When an O atom (bonded to 2 In and 2 Zn; 2.91 Å from the defect) at interstitial H (charge -1; as H on metal; nearest metals Zn at 1.7 Å, Zn at 1.7 Å, Zn at 2.1 Å, In at 3.4 Å and Zn at 3.5 Å) in indium zinc oxide (amorphous, 1 In per 1 Zn) is calculated with LAK on r²SCAN geometries (remark: such values missed their lab check; a learned potential made the glass; usually not the lowest form at this charge; includes a lasting rearrangement of the glass; the sign means little, as η is near 1), the C_Q(¹⁷O) is -2.30 MHz. We ran r2SCAN meta-GGA on an O atom (bonded to 3 In and 1 Zn; 2.94 Å from the defect) at an O vacancy (charge 0; the missing O was bonded to 3 In and 1 Zn; nearest metals In at 2.0 Å, In at 2.1 Å, In at 2.5 Å, Zn at 2.8 Å and In at 3.0 Å) in indium zinc oxide (amorphous, 2 In per 1 Zn) (remark: such values missed their lab check; a learned potential made the glass; it may ionize in a larger cell) and found that its C_Q(¹⁷O) is 2.40 MHz and its electric-field-gradient (EFG) asymmetry η is 0.50. When an O atom (neighbours Zn at 1.87 Å (which has 4 O), Zn at 1.97 Å (4 O), Zn at 2.03 Å (4 O), In at 2.23 Å (5 O); 3.72 Å from the defect) at an O vacancy (charge +2; the missing O was bonded to 1 In and 3 Zn; nearest metals Zn at 2.0 Å, Zn at 2.0 Å, In at 2.4 Å, Zn at 2.5 Å and Zn at 2.9 Å) in amorphous indium gallium zinc oxide with an atomic ratio of In:Ga:Zn = 1:3:6 is calculated with LAK on r²SCAN geometries (remark: such values missed their lab check; a learned potential made the glass), the C_Q(¹⁷O) is 2.23 MHz and the electric-field-gradient (EFG) asymmetry η is 0.76. We ran r2SCAN meta-GGA on an O atom (bonded to 3 In and 1 Ga; 3.77 Å from the defect) at an O vacancy holding one H (charge +1; as H on metal; the missing O was bonded to 2 In and 2 Ga; nearest metals Ga at 1.6 Å, In at 2.2 Å, In at 2.3 Å, Ga at 2.6 Å and Ga at 3.6 Å) in indium gallium oxide (amorphous, 1 In per 1 Ga) (remark: such values missed their lab check; a learned potential made the glass) and found that its C_Q(¹⁷O) is -3.49 MHz and its electric-field-gradient (EFG) asymmetry η is 0.46. We ran HSE06 on r²SCAN geometries on an O atom (bonded to 1 Ga and 2 Zn; 2.83 Å from the defect) at an O vacancy (charge 0; the missing O was bonded to 1 Ga and 3 Zn; nearest metals Zn at 1.6 Å, Zn at 1.6 Å, Zn at 1.9 Å, Ga at 2.2 Å and Ga at 3.2 Å) in gallium zinc oxide (amorphous, 1 Ga per 1 Zn) (remark: such values missed their lab check; a learned potential made the glass) and found that its C_Q(¹⁷O) is 3.95 MHz. We ran HSE06 on r²SCAN geometries on an O atom (bonded to 2 In, 1 Ga and 1 Zn; 3.42 Å from the defect) at an O vacancy (charge +2; the missing O was bonded to 2 In and 1 Zn; nearest metals Zn at 2.4 Å, Zn at 2.6 Å, In at 2.7 Å, In at 3.0 Å and In at 3.1 Å) in amorphous indium gallium zinc oxide with an atomic ratio of In:Ga:Zn = 2:1:3 (remark: such values missed their lab check; a learned potential made the glass) and found that its C_Q(¹⁷O) is -3.09 MHz. When an O atom (bonded to 1 In, 2 Ga and 1 Zn at 1.84 to 2.23 Å) in amorphous indium gallium zinc oxide with an atomic ratio of In:Ga:Zn = 1:4:1 (quenched structure 4, no defects) is calculated with r²SCAN with semicore states (remark: such values missed their lab check; a learned potential made the glass), the C_Q(¹⁷O) is 2.46 MHz. We ran r²SCAN with semicore states on an O atom (bonded to 3 In and 1 Ga at 1.87 to 2.54 Å) in amorphous In-Ga-Zn oxide (In:Ga:Zn = 4:1:1) (defect-free, quenched sample 7) (remark: such values missed their lab check; a learned potential made the glass) and found that its C_Q(¹⁷O) is -2.69 MHz. When an O atom (bonded to 3 In and 1 Zn; 3.13 Å from the defect) at interstitial H (charge +1; as a hydroxyl; nearest metals Ga at 2.3 Å, Zn at 2.5 Å, Ga at 2.7 Å, In at 2.7 Å and Ga at 3.0 Å) in amorphous In-Ga-Zn oxide (In:Ga:Zn = 3:2:1) is calculated with r2SCAN meta-GGA (remark: such values missed their lab check; a learned potential made the glass), the C_Q(¹⁷O) is 2.27 MHz and the electric-field-gradient (EFG) asymmetry η is 0.68. We ran r²SCAN with semicore states on an O atom (bonded to 1 In and 2 Ga at 1.86 to 2.10 Å) in indium gallium oxide (amorphous, 1 In per 5 Ga) (quenched structure 7, no defects) (remark: such values missed their lab check; a learned potential made the glass) and found that its C_Q(¹⁷O) is 4.59 MHz. When an O atom (bonded to 2 In and 1 Ga at 1.92 to 2.17 Å) in indium gallium oxide (amorphous, 2 In per 1 Ga) (quenched structure 7, no defects) is calculated with r²SCAN with semicore states (remark: such values missed their lab check; a learned potential made the glass), the C_Q(¹⁷O) is 4.49 MHz. When an O atom (bonded to 1 Ga and 3 Zn at 1.86 to 2.06 Å) in gallium zinc oxide (amorphous, 1 Ga per 2 Zn) (quenched structure 3, no defects) is calculated with LAK on r²SCAN geometries (remark: such values missed their lab check; a learned potential made the glass), the C_Q(¹⁷O) is -2.64 MHz. We ran HSE06 on r²SCAN geometries on an O atom (bonded to 1 In and 3 Zn; 2.79 Å from the defect) at interstitial H (charge -1; as H on metal; nearest metals Zn at 1.7 Å, Zn at 1.8 Å, Zn at 2.2 Å, Zn at 2.7 Å and Zn at 2.7 Å) in amorphous In-Zn oxide (In:Zn = 1:5) (remark: such values missed their lab check; a learned potential made the glass; usually not the lowest form at this charge) and found that its C_Q(¹⁷O) is 1.37 MHz. We ran r2SCAN meta-GGA on an O atom (bonded to 1 In, 1 Ga and 1 Zn; 3.23 Å from the defect) at interstitial H (charge -1; as a hydroxyl; nearest metals Ga at 2.4 Å, Ga at 2.5 Å, In at 2.6 Å, In at 2.7 Å and Zn at 3.2 Å) in amorphous In-Ga-Zn oxide (In:Ga:Zn = 3:1:2) (remark: such values missed their lab check; a learned potential made the glass; it may ionize in a larger cell; metals trap two of the electrons, and in HSE06 such forms are almost never as stable as charge +1) and found that its C_Q(¹⁷O) is 5.22 MHz and its electric-field-gradient (EFG) asymmetry η is 0.76. We ran r2SCAN meta-GGA on an O atom (bonded to 4 Zn; 3.68 Å from the defect) at interstitial H (charge +1; as a hydroxyl; nearest metals Zn at 2.4 Å, In at 2.5 Å, Zn at 2.5 Å, In at 2.6 Å and Zn at 3.0 Å) in amorphous In-Zn oxide (In:Zn = 1:3) (remark: such values missed their lab check; a learned potential made the glass; the sign means little, as η is near 1) and found that its C_Q(¹⁷O) is -1.13 MHz and its electric-field-gradient (EFG) asymmetry η is 0.98. We ran LAK on r²SCAN geometries on an O atom (bonded to 1 Ga and 2 Zn at 1.80 to 1.94 Å) in gallium zinc oxide (amorphous, 2 Ga per 1 Zn) (quenched structure 6, no defects) (remark: such values missed their lab check; a learned potential made the glass) and found that its C_Q(¹⁷O) is 5.45 MHz. We ran LAK on r²SCAN geometries on an O atom (bonded to 3 Ga at 1.83 to 1.96 Å) in amorphous Ga2O3 (defect-free, quenched sample 7) (remark: such values missed their lab check; a learned potential made the glass) and found that its C_Q(¹⁷O) is 5.84 MHz. We ran LAK on r²SCAN geometries on an O atom (bonded to 3 Ga at 1.85 to 2.28 Å) in amorphous In-Ga oxide (In:Ga = 1:2) (defect-free, quenched sample 6) (remark: such values missed their lab check; a learned potential made the glass; the sign means little, as η is near 1) and found that its C_Q(¹⁷O) is -4.62 MHz. We ran LAK on r²SCAN geometries on an O atom (bonded to 2 Ga and 1 Zn at 1.80 to 2.05 Å) in amorphous Ga-Zn oxide (Ga:Zn = 5:1) (defect-free, quenched sample 6) (remark: such values missed their lab check; a learned potential made the glass; the sign means little, as η is near 1) and found that its C_Q(¹⁷O) is -5.13 MHz. We ran HSE06 on r²SCAN geometries on an O atom (bonded to 2 In and 2 Zn; 2.85 Å from the defect) (the higher in coupling of 2 such) at an O vacancy with one H 2.4 Å away (charge -1; as H on metal; the missing O was bonded to 1 In and 2 Zn; the metals nearest to the vacant site are Zn at 1.5 Å, Zn at 1.6 Å, In at 2.4 Å, Zn at 2.8 Å and Zn at 2.9 Å) in amorphous indium gallium zinc oxide with an atomic ratio of In:Ga:Zn = 5:1:6 (remark: such values missed their lab check; a learned potential made the glass; it may ionize in a larger cell; metals trap two of the electrons, and in HSE06 such forms are almost never as stable as charge +1; the sign means little, as η is near 1) and found that its C_Q(¹⁷O) is 3.88 MHz. We ran LAK on r²SCAN geometries on an O atom (bonded to 2 In and 2 Zn; 3.42 Å from the defect) at interstitial H (charge -1; as H on metal; nearest metals In at 1.8 Å, In at 2.3 Å, Ga at 2.4 Å, Ga at 2.7 Å and Ga at 3.1 Å) in amorphous In-Ga-Zn oxide (In:Ga:Zn = 1:3:2) (remark: such values missed their lab check; a learned potential made the glass; usually not the lowest form at this charge; includes a lasting rearrangement of the glass) and found that its C_Q(¹⁷O) is 1.39 MHz. We ran LAK on r²SCAN geometries on an O atom (bonded to 1 In, 1 Ga and 2 Zn at 1.86 to 2.40 Å) in amorphous indium gallium zinc oxide with an atomic ratio of In:Ga:Zn = 1:1:4 (quenched structure 6, no defects) (remark: such values missed their lab check; a learned potential made the glass) and found that its C_Q(¹⁷O) is -3.13 MHz. We ran r²SCAN with semicore states on an O atom (bonded to 1 In, 1 Ga and 2 Zn at 1.86 to 2.34 Å) in amorphous indium gallium zinc oxide with an atomic ratio of In:Ga:Zn = 1:2:1 (quenched structure 6, no defects) (remark: such values missed their lab check; a learned potential made the glass) and found that its C_Q(¹⁷O) is 2.31 MHz. When an O atom (bonded to 1 In and 2 Ga; 2.99 Å from the defect) at an O vacancy holding one H (charge -1; as H on metal; the missing O was bonded to 2 Ga and 2 Zn; nearest metals Ga at 1.6 Å, Zn at 1.7 Å, Zn at 2.0 Å, Ga at 2.5 Å and Zn at 3.4 Å) in melt-quenched amorphous InGaZnO4 (quench rate 3 K/ps) is calculated with HSE06 on r²SCAN geometries (remark: such values missed their lab check; a learned potential made the glass; it may ionize in a larger cell; metals trap two of the electrons, and in HSE06 such forms are almost never as stable as charge +1), the C_Q(¹⁷O) is 5.28 MHz.